Computed values

r2SCAN+U gives LiNiBO3 [C2/c] a maximum on-site magnetic moment of 1.68 μB, a saturation magnetic polarisation J_s of 0.00 T and a lowest energy among non-FM spin configurations, referenced to FM of -2 meV per magnetic atom. r2SCAN gives tetragonal NaPrMo2O8 [I-4] a bulk modulus K of 76 GPa.